Task: estimate the HSE06-D3(BJ)//r²SCAN+rVV10 result for the etch step (*Ge)2(*SiH)GeH + HF(g) + H2O(g) → (*Ge)2(*SiH)GeF + H2(g) + H2O(g) (HF replacing H, with H2O as the proton's relay) on Si0.5Ge0.5(100)-(2×1), with one H on each dimer atom (1.22 nm² cell) (remark: r2SCAN+rVV10 missed its lab check on barriers; one random arrangement of the alloy).
Answer: activation barrier (from the adsorbed state) 1.62 eV, transition-state energy (relative to the separated reactants) 0.94 eV, reverse barrier (from the adsorbed products) 1.62 eV and overall barrier (largest rise from any state to a later one, desorption included) 1.62 eV

Q: What does r²SCAN+rVV10 give for wurtzite GaN with 4.17% Sr and 4.17% Ti on the cation sublattice (relaxed lattice parameters and positions (zero stress), one Ga$_{44}$Sr$_2$Ti$_2$N$_{48}$ SQS, no configurational averaging) (remark: this method missed its lab check)?
A: The optical permittivity perpendicular to c is 5.63 and the optical permittivity along c is 5.82.

Task: estimate the detailed balance with unit sticking on r²SCAN+rVV10//rev-vdW-DF2 result for surface-bound BH$_2$N(C(CH$_3$)(NCH(CH$_3$)$_2$))(CH(CH$_3$)$_2$) on the Cu(111) slab (remark: the same calculation in rev-vdW-DF2 missed its lab check on binding energies).
Answer: log10 of the desorption rate constant in s⁻¹ (200 °C) 3.0, log10 of the desorption rate constant in s⁻¹ (300 °C) 6.0 and log10 of the desorption rate constant in s⁻¹ (400 °C) 8.0

Task: estimate the r2SCAN result for a Zn atom (neighbours O at 1.98, 2.04 and 2.09 Å; H at 1.68 Å; nearest metal Zn at 2.98 Å; 1.6 Å from the defect) at an O vacancy holding one H (charge +1; as H on metal; the missing O was bonded to 2 Ga and 2 Zn; nearest metals Zn at 1.6 Å, Zn at 1.9 Å, Ga at 3.1 Å, Zn at 3.1 Å and Ga at 3.2 Å) in a-Ga-Zn-O (cation ratio Ga:Zn = 1:1) (remark: not checked against measurements; a learned potential made the glass; includes a lasting rearrangement of the glass; without the cell's charged background, about 0.2 eV higher per unit of positive charge; with the core hole its sign may differ).
Answer: initial-state Zn 1s binding-energy shift (relative to its element's mean in the defect-free film) 0.48 eV and initial-state Zn 1s binding-energy shift (relative to the same atom without the defect) 0.19 eV

Q: What does r2SCAN give for paired Rh and Al vacancies in rhodium aluminide (RhAl) [Pm-3m, #221] (remark: not checked against measurements)?
A: The migration volume is 1.4 Å³, the Vineyard attempt frequency is 110 THz and the magnitude of the saddle's imaginary frequency is 3.7 THz.

Task: estimate the PBEsol + transition-state theory with r²SCAN vibrations result for the Si vacancy on Ni/Si-terminated fluorite NiSi2(110) (without surface reconstruction) (remark: the same calculation in r2SCAN missed its lab check on pure metals' adatoms; this ideal face wouldn't be stable in equilibrium).
Answer: log10 of the defect's own diffusion coefficient in cm²/s at 300 °C (across [-110]) -11.1

Task: estimate the harmonic transition-state theory on optB88-vdW//rev-vdW-DF2 result for the reaction Al(CH3)Br* → Al(CH3)* + Br* on Al-terminated Al3Ti(110) (remark: the same calculation in rev-vdW-DF2 missed its lab check on barriers).
Answer: log10 of the forward rate constant in s⁻¹ (200 °C) 11.0, log10 of the forward rate constant in s⁻¹ (300 °C) 11.2, log10 of the forward rate constant in s⁻¹ (400 °C) 11.4 and log10 of the backward rate constant in s⁻¹ (300 °C, per site at unit coverages) 12.4

Task: estimate the HSE06 + one-dimensional multiphonon theory result for Te on O's site in monoclinic ZrO2 [P21/c] (on the O site with 4 Zr neighbours at a mean 2.21 Å, net spin 0 μB at charge +6 and 1 μB at charge +5) (remark: it has rearranged away from the named sites; one charge is never the lowest (negative U); an unsure charge correction; one vibration describes it poorly; other routes probably dominate; such values missed their lab check badly, and real capture can be far faster).
Answer: direct multiphonon capture cross-section at 300 K (electron capture at charge +6) 1.1e-22 cm², direct multiphonon capture cross-section at 150 K (electron capture at charge +6) 1e-22 cm², direct multiphonon capture cross-section at 450 K (electron capture at charge +6) 2.7e-22 cm², direct multiphonon capture coefficient at 300 K (electron capture at charge +6) 7.1e-16 cm³/s and activation energy of the capture cross-section near 300 K (electron capture at charge +6) 0.03 eV

Task: estimate the transition-state theory on optB88-vdW//r²SCAN+rVV10 result for the reaction MoO2Cl2 → MoO2Cl* + Cl* at a full inhibitor layer of acetic acid (bound by AcOH → C2H3O2* + ½ H2; 7.6 per nm²), less one molecule per cell, on clean (0001) facet of Ru (1.57 nm² slab cell, gas phase at 10 Pa) (remark: not checked against measurements; from a constrained structure, not a true saddle; the adsorbed precursor is ionized, so this holds only at about one per cell; the top may be a constrained point on the way into the layer; with estimated vibrations).
Answer: log10 of the rate constant of the reaction from the adsorbed state in s⁻¹ (400 °C) 9.9

Q: What does PBE0-D3(BJ)//ωB97X-D3(BJ) give for the gas-phase dissociative electron attachment e⁻ + SiMe2(iBu) → SiMe(iBu)⁻ + CH3 (remark: not checked against measurements)?
A: The thermochemical threshold energy at 0 K is 2.18 eV.

Task: estimate the r²SCAN with semicore states result for a Zn atom (bonded to 4 O at 1.96 to 2.13 Å) in a-In-Zn-O (cation ratio In:Zn = 1:3) (defect-free quenched configuration #4) (remark: such values missed their lab check; a learned potential made the glass).
Answer: quadrupole coupling C_Q of ⁶⁷Zn 24.4 MHz

Q: What does LDA give for wurtzite AlN with B on 6.25% of the cation sites (stress-free, one quasi-random Al45B3N48 cell, single domain) (remark: not checked against measurements)?
A: The piezoelectric constant e33 is 1.59 C/m², the piezoelectric constant e31 is -0.64 C/m², the piezoelectric constant e15 is -0.32 C/m² and the piezoelectric constant e31,f of a clamped film is -1.12 C/m².

Task: estimate the HSE06 on r²SCAN geometries result for an O atom (bonded to 1 In and 3 Zn; 2.90 Å from the defect) at an O vacancy (charge 0; the missing O was bonded to 1 Ga and 3 Zn; nearest metals Ga at 1.4 Å, Zn at 1.7 Å, Zn at 2.0 Å, Zn at 2.2 Å and In at 2.9 Å) in amorphous In-Ga-Zn-O (In:Ga:Zn = 1:1:2) (remark: such values missed their lab check; a learned potential made the glass).
Answer: quadrupole coupling C_Q of ¹⁷O -1.45 MHz

Task: estimate the r²SCAN with HSE06 band edges result for bismuth substituting for indium in bixbyite indium sesquioxide [Ia-3, #206] (Wyckoff position 24d, 6 O neighbors, mean distance 2.19 Å, chemical potentials referenced to the elemental phases (Δμ$_i$ = 0)) (remark: not checked against measurements).
Answer: formation energy with Fermi level in mid gap 1.12 eV and most stable charge with Fermi level in mid gap 2 e

Q: What does CCSD(T)//PBE0-D3(BJ) give for the gas-phase reaction MgCl(NHtBu) → MgCl + NHtBu (remark: not checked against measurements)?
A: The bond dissociation enthalpy at 298 K is 327.4 kJ/mol.

Task: estimate the scalar-relativistic r²SCAN result for an isolated pair of neutral He and Ni atoms (lowest electronic state found, the interaction energy over the bare nuclei's repulsion) (remark: not checked against measurements).
Answer: screening function (1.2 Å apart) 0.00385, screening function (1.3 Å apart) 0.00268, screening function (1.4 Å apart) 0.00201, screening function (1.5 Å apart) 0.00149, screening function (1.6 Å apart) 0.00114 and screening function (1.8 Å apart) 0.000786